Computed values

compound, symmetry, system, method, remark, result
stannite ZnCu₂SiTe₄, -, "Ag substituting for Si, 1 out of 5", DFT-r2SCAN, -, ΔE_sub 0.71 eV
alpha-FeBiO₃, -, "Sc substituting for Fe, 1 out of 8", DFT-r2SCAN, -, ΔE_sub -5.11 eV
Pb₇SnIr₂, Cm, -, PET-MAD-S 1.6 (machine-learned potential), -, arithmetic mean of the Voigt and Reuss shear moduli 20.38 GPa; Young's modulus E in the Hill approximation 53.37 GPa; highest Γ-point phonon frequency of the simulation cell 145.6 cm^-1; ΔH_mix relative to IrSn₄ (P4/nbm) and IrPb₄ (P4/nbm) 4.447 meV/atom; ν_H 0.309; longitudinal sound velocity v_l (polycrystalline) 2.460 km s⁻¹
Fe₄TaSc, F-43m, "Nb substituting for Ta, 1 out of 4", DFT-HSE06, -, ΔE_sub 0.02 eV
IrCs₃H₆(110), Fm-3m, d_slab = 9.5 Å, r²SCAN+D3(BJ)+SOC, -, electron affinity (EA) 1.33 eV
Sr5MgIn4, -, "(110) film, about 9 Å thick", DFT (LDA), -, DOS within ~0.2 eV of E_F 0.910 states/eV per atom
BaAg2Sb2, Cmme, "Sr substituting for Ba, 1 in 6", r²SCAN+SOC, doubtful: it includes the strain energy of another functional's geometry, ΔE_sub 0.45 eV
Ni₂Mn(101), I4₁/amd, d_slab = 10.4 Å, DFT-PBEsol, -, DOS within ~0.2 eV of E_F 1.069 states/eV per atom; maximum local spin moment 3.828 Bohr magnetons
HgSn₃Pb₂S₆, P1, "neutral Hg-on-Pb antisite defect (site 2 of 2), 36-atom supercell, referenced to the pure elements", vdW-DF-cx, doubtful: it includes the strain energy of another functional's geometry, formation energy E_f 0.90 eV
PtBi₂NiO₆, R3, "neutral O vacancy (2-fold site), 30-atom host supercell", DFT-HSE06, -, calculated largest gap near E_F 2.263 eV; calculated E_gap (HOMO-LUMO) 2.263 eV; total magnetic moment per cell 6 Bohr magnetons; maximum local spin moment 1.729 Bohr magnetons
ZrVSnSe6, Cm, "sheet, 2 layers", rVV10, doubtful, spin polarisation of the electronic states near the Fermi level 55.92 %
ZnNiY₂O₆(11-20), R-3, d_slab = 8.1 Å, DFT-PBEsol, -, electron affinity (EA) 5.88 eV
ordered Sr₀.₅Ca₀.₅Mg₂O₃, C2/m, -, DFT-PBEsol, -, transverse acoustic velocity v_T in polycrystalline form 4.280 km s⁻¹; θ_D from elastic constants 622.7 K
Mg3Ag2Al7, R-3m, "Sn substituting for Al (7-fold site), 1 in 28", r²SCAN+SOC, doubtful, DOS within ~0.4 eV of E_F 0.313 states/eV per atom
La₄H₈Br₃Cl, Pm, -, HSE06+D3, -, calculated band-gap energy 3.19 eV
ordered ScCu₂Al₀.₅Ga₂.₅, Cmmm, -, DFT-PBEsol, -, enthalpy of formation -0.32 eV/atom